tetragonal AlLiTe4Zn2 [I-4]; HSEsol; magnetic moment: 0.00 μB per atom
cubic Ga4Li3Ni4Zn5 [P-43m]; DFT-r2SCAN; magnetic moment: 0.00 μB per atom
cubic Al6CoLa2 [Fm-3m]; DFT-PBE; magnetic moment: 0.00 μB per atom
Au2ReBr6 [C2/m]; r2SCAN+rVV10; magnetic moment: 0.00 μB per atom
SrPdB2O5 [P1]; DFT-r2SCAN; magnetic moment: 0.00 μB per atom
KPt3IrO8 [R-3m]; DFT-r2SCAN; magnetic moment: 0.00 μB per atom
monoclinic CrSn2 [C2/c]; DFT-PBE; magnetic moment: 0.00 μB per atom
monoclinic Na2O3Zn2 [P21/c]; DFT-PBE; magnetic moment: 0.00 μB per atom
tetragonal Li4Pt2SiSn [P-4m2]; DFT-r2SCAN; magnetic moment: 0.00 μB per atom
rhombohedral As3Ni2Sb3 [R-3]; DFT-r2SCAN; magnetic moment: 0.00 μB per atom
Mo7P [Pm-3]; DFT-PBE; magnetic moment: 0.00 μB per atom
V4GaC3 [P63/mmc]; DFT-r2SCAN; magnetic moment: 0.00 μB per atom
monoclinic Na2PtS3 [C2/m]; DFT-PBE; magnetic moment: 0.00 μB per atom
Cr2PSe3Br3 [Cc]; DFT-PBE; magnetic moment: 0.67 μB per atom
orthorhombic AgRb3Te2 [Ibam]; DFT-PBE; magnetic moment: 0.00 μB per atom
monoclinic CoO6PbSe2 [P21]; r2SCAN+U; magnetic moment: 0.00 μB per atom
MgNbF6 [Fm-3m]; DFT-r2SCAN; magnetic moment: 0.00 μB per atom
hexagonal BaOTeZn [P63mc]; DFT-HSE06; magnetic moment: 0.00 μB per atom
CuF3 [P6322]; DFT-PBE; magnetic moment: 0.00 μB per atom
trigonal Al2Ge2O7 [P-31m]; r2SCAN+rVV10; magnetic moment: 0.00 μB per atom
orthorhombic AgTe [Cmcm]; DFT-r2SCAN; magnetic moment: 0.00 μB per atom
trigonal CCl2Ti2 [P-3m1]; r2SCAN+rVV10; magnetic moment: 0.00 μB per atom
K2MnO2 [Immm]; DFT-HSE06; magnetic moment: 0.00 μB per atom
trigonal O2SYb2 [P-3m1]; DFT-r2SCAN (remark: the magnetic order is undecided); magnetic moment: 0.00 μB per atom